PET-MAD-S 1.6 (machine-learned potential) predicts that ReRa2AgS2O4 (space group I4/mmm) (remark: doubtful: the cell and its end members may not have kept one structure) has a mixing enthalpy with respect to Fm-3m AgRa2ReO6 and Fm-3m AgRa2ReS6 of 40.06 meV atom⁻¹.

SCAN gives ReRa2AgS5O (space group I4mm) (remark: doubtful: it includes the strain energy of another functional's geometry) a mixing enthalpy with respect to Fm-3m AgRa2ReO6 and Fm-3m AgRa2ReS6 of -15.80 meV atom⁻¹.